Calculated properties

cubic scandium(III) fluoride; GW (G₀W₀@PBEsol); calculated minimum direct band gap 11.30 eV
orthorhombic O$_{6}$Si$_{2}$Sn (space group C222), +1.6% biaxial strain in the (001) plane, other dimensions held; HSE06@PBE; calculated E$_{g}$ 5.05 eV
tetragonal CoNiSnZn (space group P4mm), -1.2% biaxial strain in the (001) plane; LDA; magnetic moment 0.14 μB/atom
InGaAlAs3 (space group P3m1), +1.5% uniaxial strain along [11-20]; PBE; lowest Γ-point phonon frequency excluding acoustic modes (imaginary reported as negative) 45.10 cm⁻¹
InGaNAs (space group Cm); r²SCAN; formation energy per atom -0.13 eV per atom
orthorhombic O$_{5}$TiW (space group Pmc2$_{1}$); PBE; average volume per atom 16.6 Å3/atom
rhombohedral NbRe$_{3}$S$_{4}$Te$_{4}$ (space group R3m); r²SCAN; crystallographic density D$_{x}$ 7.953 g/cm3; mean distance to the closest neighbouring atom 2.497 Å; a 7.085 Å; lattice parameter c 18.59 Å; average Nb-site bond length (3 nearest neighbors) 2.371 Å
cubic Cl$_{6}$CsKSn (space group F$\bar{4}$3m); MS2; CBM effective mass 0.58 mₑ
tetragonal Au$_{3}$Co$_{3}$Mn$_{2}$ (space group P$\bar{4}$m2); PW91; magnetic moment 1.49 μB/atom
rock-salt MgSe (space group Fm-3m); r²SCAN (remark: without LO-TO splitting); ω$_{max}$(Γ) 183 cm⁻¹
AgCd2CCl (space group P4/mmm); B3LYP; calculated E$_{g}$ 1.91 eV
SiC (space group P-6m2), +1.2% biaxial strain in the (0001) plane; rev-vdW-DF2; a 3.134 Å; lattice parameter c 6.626 Å; crystallographic density D$_{x}$ 2.362 g/cm3; mean distance to the closest neighbouring atom 1.810 Å; minimum first-shell coordination distance d$_{min}$ of C 1.810 Å; first-shell C bond distance (max.) 1.810 Å; vs experimental value: unstrained SiC (mixed 4H and 6H, P63mc): density 3.21 g/cm³ (ceramic, sintered with 1.5 wt% C added, about 0.6 wt% O in powder)
cubic GaMoTa$_{2}$ (space group Fm$\bar{3}$m); r2SCAN+SOC; average volume per atom 16.5 Å3/atom
tetragonal CaPbS$_{2}$ (space group P4/mmm), on the lattice of CaPbSe2; HSE06@PBE; calculated minimum direct band gap 1.539 eV
CuAu-ordered GaP$_{0.5}$As$_{0.5}$ (space group P$\bar{4}$m2); PBEsol (remark: without LO-TO splitting); ω$_{max}$(Γ) 344 cm⁻¹
tetragonal AlBa$_{2}$NbSe$_{6}$ (space group P4/mmm); PBE; calculated E$_{g}$ 0.00 eV
Sc3Al2GaN6 (space group Pmm2); MACE-MPA-0 (machine-learned potential); average volume per atom 10.3 Å3/atom
ScYN2 (space group P4/mmm); LDA; crystallographic density D$_{x}$ 5.351 g/cm3; mean distance to the closest neighbouring atom 2.320 Å; a 3.290 Å; lattice parameter c 4.640 Å; average Y-site bond length (6 nearest neighbors) 2.324 Å
tetragonal tin(IV) oxide (space group P4$_{2}$/nmc); PBE; CBM effective mass 0.13 mₑ; vs experimental value: SnO2 (P42/mnm): electron mass 0.3 m_e (density-of-states)
trigonal Cd$_{2}$Hg$_{3}$Te$_{6}$Zn (space group P3m1), P3m1 order with 30% unlike pairs; PET-OMAD-S (machine-learned potential); energy per atom referenced to the P3m1-ordered phase with 20% unlike pairs 0.337 meV atom⁻¹
rhombohedral B$_{2}$O$_{6}$PbSn (space group R$\bar{3}$); PBE (remark: doubtful: it includes the strain energy of another functional's geometry); formation energy per atom -1.96 eV per atom
tetragonal HgPb$_{3}$S$_{6}$Sn$_{2}$ (space group P4mm), at 0.5 GPa; PBEsol; electronic density of states near the Fermi level (within about 0.4 eV) 0.187 states/eV per atom
monoclinic Ba$_{4}$InNbO$_{8}$ (space group C2/m); GLLB-SC (remark: doubtful); CBM effective mass 2.11 mₑ
antiperovskite Fe$_{3}$NNi, at 6 GPa; PBEsol; calculated E$_{g}$ 0.00 eV